Simulation summary

compound	space group	system	functional	remark	net magnetic moment μ [μB/atom]
Co3PdNi2	P3m1	(11-20) surface, 6.3 Å film	SOGGA	-	1.2
SmRu2Si2	I4/mmm	-	LDA	-	1.1
(101̄0) Y₂Co₃Ge surface	P6₃/mmc, No. 194	film thickness 13.4 Å	r²SCAN	-	0.6
(010) Ag₂NiGaF₈ surface	Cmmm, No. 65	film thickness 7.4 Å	r²SCAN	-	0.1
GdCrO3	Pnma	(100) surface, 11.0 Å film	r²SCAN	not the ground state	2.0
(010) Sr₂FeTaO₆ surface	P2₁/c, No. 14	film thickness 11.2 Å	r²SCAN	not the ground state	0.5
MnPt3	P63/mmc	(0001) surface, 4.5 Å film	HSE	-	1.4
(100) Pu₂Ni₂Sn surface	P4/mbm, No. 127	film thickness 3.5 Å	LDA+SOC	not the ground state	2.0
(010) Ag₂MnCr₂S₆ surface	C2/m, No. 12	film thickness 15.4 Å	r2SCAN+rVV10	-	0.8
Ca₃CePd₄	P4/mmm, No. 123	-	r²SCAN	-	0.1
Ti₄In	-	(010) slab, ~8 Å slab cut parallel to {001} of the tetragonal parent structure, with Al occupying the outermost In sites	GGA-PBEsol	-	0.3
(001) MnPt₆Ni₅ surface	P2/m, No. 10	film thickness 19.4 Å	HSE	-	1.0
(112̄0) MnFePdNi surface	P3m1, No. 156	film thickness 5.1 Å	GGA-PBEsol	-	1.3
(101) Nb₅Cr₄Al surface	P4/mmm, No. 123	film thickness 12.2 Å	HISS	-	0.5
Zr₂TiVTe₈	C2/m, No. 12	-	MN15-L	-	0.1
Ir₄Co₅	I4/mmm, No. 139	-	HSE	-	1.0
(101̄0) VAl₅ surface	P6₃22, No. 182	film thickness 8.4 Å	r2SCAN+D3(BJ)	-	0.3
Pt4Ni3Sn	I4/mmm	(100) surface, 9.7 Å film	HSE	doubtful: the cells may be in different spin or electronic states, so their differences needn't come from the stated change	0.5
ErH₃O₃	P6₃/m, No. 176	-	r²SCAN	not the ground state	0.4
Heusler MnFe2Al	Fm-3m	(110) surface, 6.0 Å film	vdW-DF-cx	not the ground state	1.0
(110) ScMnRh₂ surface	Fm3̄m, No. 225	film thickness 6.5 Å	r²SCAN	-	1.2
(110) Mn₂As surface	F4̄3m, No. 216	film thickness 5.8 Å	PBEsol+SOC	doubtful: the run may have ended in a false, metastable or unconverged electronic or spin state	0.6
(100) ErPdAsP surface	P4/nmm, No. 129	film thickness 3.9 Å	PBEsol+SOC	-	0.6
(112̄0) InMnGaF₆ surface	P312, No. 149	film thickness 8.1 Å	r²SCAN	-	0.6